First-principles data

Task: estimate the r2SCAN+rVV10 result for a free-standing (01-11) film of 6 cation layers cut from hexagonal (P-3m1) La2O3 (indexed on a 3.9 × 3.9 × 6.1 Å cell, 2×1 cell, with 1 × (3 O replaced by 2 N) on each face per 55 Å² cell) (remark: not checked against measurements).
Answer: mean bond length of N bound to 6 cations (inside the film) 2.67 Å and mean Bader charge of N bound to 6 cations (inside the film) -1.74 e